When CaBaTi2O6 (P4/mmm) (on the lattice of CaPbTi2O6) is calculated with PBE, the mean distance to the nearest neighbour is 2.106 Å and the mean distance from the Ba site to its 12 nearest neighbours is 2.831 Å.

When Ruddlesden-Popper strontium orthostannate (I4/mmm) (+1.6% biaxial strain in the (110) plane, other dimensions held) is calculated with r²SCAN, the mean distance to the nearest neighbour is 2.177 Å, the shortest distance from Sn to its first shell of neighbours is 2.048 Å and the longest distance from Sn to its first shell of neighbours is 2.084 Å.